Computed values

Al(C2H5)I2 adsorbed on Al/Cu-terminated θ-CuAl2(101) was studied in rev-vdW-DF2 (remark: some starts fell apart, so it may be short-lived), where its d_min(Al–Cu), adsorbate Al to surface Cu equals 2.36 Å, its minimum Al(ads)-Al(surf) bond distance equals 3.16 Å, its d_min(I–Al), adsorbate I to surface Al equals 2.69 Å, its d(Al–C) in the adsorbate equals 1.98 Å, its C-C bond length of the adsorbed species equals 1.53 Å and its maximum Al–I bond distance in the adsorbate equals 2.96 Å.
gaseous Hf(CF3)(NMe2)3 (name: tris(dimethylamido)(trifluoromethyl)hafnium) was studied in ωB97M-V//ωB97X-D3(BJ) (remark: not checked against measurements; the ion is at best metastable; a dipole-bound anion wouldn't show in this basis), where its EA_adiab equals -0.19 eV.
an extra O atom in amorphous TaB2 (in one cell, at the most stable site, with nearby atoms B 1.49, Ta 2.07, Ta 2.14, Ta 2.17 Å away, without zero-point energy) was studied in PBEsol on rescaled r2SCAN geometries (remark: not checked against measurements; a most stable site has a host atom moved to another place, and a lower one may have been missed; a learned potential made the glass), where its solution energy per atom at the energetically most favourable site, relative to spin-triplet O2(g) equals -2.25 eV.
Within r2SCAN ΔSCF on r2SCAN+rVV10 geometries, a Si atom (in C3H9Si; bonded to 3 C, and to O of the surface) of reacted SiMe3F (split into C3H9Si (on O) and F (on Hf)) on OH-terminated m-HfO2(-111) (terminal OH: 2.3 nm⁻², bridging OH: 2.3 nm⁻²) (adsorbed at a surface density of 0.76 × 10¹⁴ per cm²) (remark: not checked against measurements; other products may be lower) is found to have a core-level Si 2p3/2 binding-energy shift (relative to Si bonded to F and 3 C in gaseous SiMe3F) of -0.59 eV, an initial-state part of the Si 2p3/2 shift (relative to Si bonded to F and 3 C in gaseous SiMe3F) of 0.64 eV and a final-state (screening) part of the Si 2p3/2 shift (relative to Si bonded to F and 3 C in gaseous SiMe3F) of -1.23 eV.
The nearest metal to an H on metal at an O vacancy holding one H (charge -1; with two electrons trapped on metals) in a-InGaZnO4 obtained at a quenching rate of 3 K ps⁻¹ was studied in r2SCAN ΔSCF (remark: not checked against measurements; a learned potential made the glass; some sites may ionize in a larger cell; some sites include a lasting rearrangement of the glass; most sites are probably less stable than at charge +1), where its 1-standard-deviation spread of the Zn 2p XPS chemical shift over the 14 sites at which that atom is zinc equals 0.19 eV.
Within LC-ωPBE-D3(BJ)/SMD//B3LYP-D4, Si-Si scission by OH⁻(aq) (Si model cluster: SiF3-SiH2OH) (3 extra explicit H2O, [etchant] = 1 M, associative pathway) (remark: this method missed its lab check) is found to have a reactant-complex free energy at 25 °C, referenced to the free reactants of -21.4 kJ/mol, a Gibbs free energy of the first transition state (Si-O bond formation and H transfer) relative to the separated reactants at 25 °C of -9.4 kJ/mol, a ΔG for forming the first intermediate, an adduct, from the separate reactants at 25 °C of -75.6 kJ/mol, a Gibbs energy of the second transition state relative to the separated reactants (Si-O forms, Si-Si breaks and H transfer, 25 °C) of 37.0 kJ/mol, a relative free energy of the bond-cleaved second intermediate bearing a new group on its center (25 °C, sum of isolated reactants set to zero) of -2.0 kJ/mol and a relative free energy of TS3 (3 H transfers, 25 °C, isolated reactants = 0) of 11.4 kJ/mol.
Within DFT-LDA, two MoSSe layers stacked halfway between AbA BcB and AbA CaC, the top one Se-Mo-S and the bottom one S-Mo-Se from below (biaxially strained by +2%, stacking written from the bottom layer up, anion sites capitalized) (remark: not checked against measurements) is found to have a relative energy with respect to AbA BcB stacking of 19.78 meV per unit cell and an interlayer spacing d (between the facing atomic planes) of 3.203 Å.
the oxygen interstitial (O_i) in the vicinity of the monolayer MoS2/a-Al2O3 interface (0.2 Å into the monolayer MoS2 from interface 1, bonded to 1 S at charge 0, bonded to 1 Al + 1 S at charge -2, Fermi level at the VBM of monolayer MoS2, against O2 molecules) was studied in HSE06+D3(BJ) (remark: one site in one model; includes a wider rearrangement of the stack; not converged with the cell's size; not checked against measurements), where its formation energy (q = 0) equals -0.56 eV, its formation energy (q = -1) equals 1.57 eV and its formation energy (q = -2) equals 3.81 eV.
Within harmonic transition-state theory on r2SCAN+rVV10//rev-vdW-DF2, CH3CH2I(ads) → CH2CH2I(ads) + H(ads) on Mo(110) at an I precoverage of 5.3 nm⁻² (A = 1.12 nm²) (remark: the same calculation in rev-vdW-DF2 missed its lab check on clean surfaces' barriers; the layer rearranges into a higher form than its reference, and a lower one may exist; the barrier may be too high, as the path starts above the reactants' lowest state; the saddle is mainly another motion than the bond's breaking; further bonds break past the saddle) is found to have a log10 of the reverse rate constant in s⁻¹ at 300 °C, per site at unit coverages of 10.9.
the gas-phase protolysis SiH2I2 + CH3CH(CH3)OH → SiH2IOCH(CH3)2 + HI was studied in transition-state theory with Eckart tunneling on r2SCAN-D4//ωB97X-D3(BJ) (remark: the same calculation in ωB97M-V missed its lab check on rates), where its log₁₀[k∞(100 °C)/(cm³ molec⁻¹ s⁻¹)] equals -17.4, its log₁₀[k∞(200 °C)/(cm³ molec⁻¹ s⁻¹)] equals -17.0, its log₁₀[k∞(300 °C)/(cm³ molec⁻¹ s⁻¹)] equals -16.8 and its log₁₀[k∞(400 °C)/(cm³ molec⁻¹ s⁻¹)] equals -16.6.
An O atom (bonded to 3 In and 1 Zn; 3.37 Å from the defect) at an O vacancy (charge 0; the missing O was bonded to 1 In and 3 Zn; nearest metals Zn at 1.7 Å, In at 1.8 Å, Zn at 2.1 Å, Zn at 2.2 Å and Zn at 3.2 Å) in a-In-Zn-O (cation ratio In:Zn = 1:5) was studied in HSE06 on r2SCAN geometries (remark: such values missed their lab check; a learned potential made the glass; includes a lasting rearrangement of the glass), where its ¹⁷O quadrupole coupling C_Q (eQV_zz/h) equals -1.97 MHz.
Within RPBE//rev-vdW-DF2, CH3CH2CH2CH(a) → CH3CH2CH2C(a) + H(a) on the Al-terminated (10-11) face of Ni2Al3 is found to have a forward activation barrier from the adsorbed reactant of 1.52 eV.